Calculated properties

Crystal & Symmetry & Case & Method & Remark & Result \\
\hline
In2AlSb3 & Imm2 & (010) surface, 6.8 Å film & DFT-r2SCAN & - & valence band maximum below the vacuum level 4.89 eV \\
ordered Si$_{0.75}$Ge$_{0.25}$S & C2 & - & GW (G0W0 from r²SCAN) & - & theoretical bandgap 1.31 eV \\
CuTi$_{2}$H$_{2}$ & I4/mmm & (100) surface plane, 6.2 Å film & DFT-HSE06 & - & near-Fermi-level density of states (DOS, window half-width ≈ 0.2 eV) 0.336 states/eV per atom \\
ZrNiGeAs & P4/nmm & - & MACE-MPA-0 (machine-learned potential) & - & wavenumber of the lowest-lying optical phonon at the Brillouin zone centre (negative if imaginary) 106.1 1/cm \\
CdV$_{2}$Cl$_{6}$ & C2/m & niobium substitutional on vanadium (Nb$_\text{V}$), 1 in 6 & DD-r²SCANH & not the ground state; doubtful: the cells may be in different spin or electronic states, so their differences needn't come from the stated change & theoretical largest E$_{g}$ near the Fermi energy 3.623 eV; theoretical energy of the lowest unoccupied state relative to the highest occupied state 3.623 eV; net magnetic moment of the simulation cell (spin only) 12 Bohr magnetons \\
antifluorite dicalcium stannide & - & - & r²SCAN+SOC & doubtful: it includes the strain energy of another functional's geometry & ΔE$_{f}$ -0.76 eV/atom \\
CrAlSe3 & Cmc21 & - & DFT-r2SCAN & - & harmonic mean of the directional hole effective masses 0.723 m_0; maximum atom-resolved spin moment 3.055 Bohr magnetons \\
Ag$_{3}$Ni$_{2}$Co$_{3}$ & Cmmm & - & DFT-PBEsol & - & G$_{VRH}$ 65.59 GPa; Young's modulus (Voigt–Reuss–Hill average) 174.9 GPa; highest phonon frequency at q = 0 for the cell used in the calculation 260.7 1/cm; Poisson's ratio (Hill) 0.333; polycrystalline P-wave velocity 5.114 km s⁻¹; polycrystalline transverse sound velocity 2.558 km s⁻¹ \\
HgMnRb$_{2}$Cl$_{6}$ & Fm-3m & (100) surface plane, 14.4 Å film & DFT-HSE06 & not the ground state & magnetic moment 0.50 μ_B/atom \\
SnSSe & P6$_{3}$mc & two-dimensional crystal, 2 layers & PBE0@PBE & - & theoretical E$_{g}$ (direct) 2.557 eV \\
ordered Si$_{0.5}$Ge$_{0.3}$Sn$_{0.2}$ & Imm2 & - & DFT-HSE06 & - & theoretical largest E$_{g}$ near the Fermi energy 0.561 eV; theoretical energy of the lowest unoccupied state relative to the highest occupied state 0.561 eV \\
HgCd$_{4}$SeTe$_{4}$ & Cm & - & TM & doubtful: it includes the strain energy of another functional's geometry & ΔE$_{f}$ -0.30 eV/atom \\
Ni$_{3}$CoY$_{2}$Ge$_{4}$ & P-4m2 & - & DFT-r2SCAN & - & cell volume per atom 15.7 Å3/atom \\
Ti2WMoTe8 & P-6m2 & neutral Mo vacancy, 48-atom cell, from the pure elements & PET-MAD-S 1.6 (machine-learned potential) & doubtful: it includes the strain energy of another functional's geometry & E$_{form}$ 2.93 eV \\
Al$_{3}$Co$_{4}$Ti$_{2}$ & P-3m1 & neutral cobalt vacancy (VCo) (8-fold site), 36-atom cell, from the pure elements & DFT-PBEsol & - & E$_{form}$ 0.90 eV \\
RuMn$_{5}$Nb$_{6}$ & Immm & (001) surface plane, 19.4 Å film & DFT-HSE06 & doubtful: it includes the strain energy of another functional's geometry & surface energy per unit area 3.24 J/m² \\
SnCd$_{3}$Se$_{4}$ & I-42m & (100) surface plane, 15.6 Å film & DFT-HSE06 & - & valence band maximum below the vacuum level 5.40 eV \\
In$_{3}$Y$_{10}$Te$_{3}$ & P-62m & - & DFT-HSE06 & - & near-Fermi-level density of states (DOS, window half-width ≈ 0.4 eV) 0.574 states/eV per atom \\
tungsten diarsenide & C2/m & tellurium substitutional on tungsten (TeW), 1 in 12 & PET-OMat-S (machine-learned potential) & - & substitution energy 3.07 eV \\
AuPdSrAs$_{2}$ & P4/nmm & (100) surface plane, 6.7 Å film & DFT-PBEsol & - & near-Fermi-level density of states (DOS, window half-width ≈ 0.2 eV) 0.629 states/eV per atom \\
P2S5 & C2/c & Si substituting for P, 1 in 8 & DFT (LDA) & - & net magnetic moment of the simulation cell (spin only) 0.995 Bohr magnetons; maximum atom-resolved spin moment 0.533 Bohr magnetons \\
ReUB$_{3}$ & P6$_{3}$/mmc & zirconium substitutional on uranium (ZrU), 1 in 12 & HSE03 & - & near-Fermi-level density of states (DOS, window half-width ≈ 0.4 eV) 0.369 states/eV per atom \\
RbCsBr$_{2}$F$_{2}$ & I4mm & (100) surface plane, 4.2 Å film & DFT-HSE06 & - & electron affinity 1.94 eV \\
GeSi$_{5}$ & R3 & - & r²SCAN0 & - & theoretical largest E$_{g}$ near the Fermi energy 1.715 eV; theoretical energy of the lowest unoccupied state relative to the highest occupied state 1.715 eV \\